DFT results

Compound & Symmetry & System & Method & net spin within the atom's Voronoi cell [electrons] \\
\hline
diamond cubic Si & Fd-3m & Al on Si's site next to Au on Si's site, charge -1, spin 1/2, about Cs symmetry, nucleus: Si with 3 Si at 2.32 to 2.37 Å and 1 Au at 2.40 Å, with the most spin, mean of 2 alike & r2SCAN on HSE06 geometries & 0.176 \\